DFT results

compound; system; method; remark; ¹⁷O quadrupolar coupling constant C_Q [MHz]
amorphous InGaZnO4 of low density (5.53 g/cm³); O atom (bonded to 3 In and 1 Zn at 2.07 to 2.32 Å), defect-free, quenched sample 1; r2SCAN with semicore states; "such values missed their lab check; a learned potential made the glass"; 2.92
amorphous In-Ga-Zn oxide (In:Ga:Zn = 4:1:1); "O atom (bonded to 2 In and 2 Zn; 2.97 Å from the defect) at an O vacancy (charge +2; the missing O was bonded to 3 In and 1 Ga; nearest metals Ga at 2.1 Å, In at 2.5 Å, In at 2.5 Å, In at 2.6 Å and Zn at 2.8 Å)"; HSE06 on r2SCAN geometries; "such values missed their lab check; a learned potential made the glass; the sign means little, as η is near 1"; 1.51